Simulation summary

## NiV7 (I4/mmm, #139)
r²SCAN results
volume: 13 Å³/atom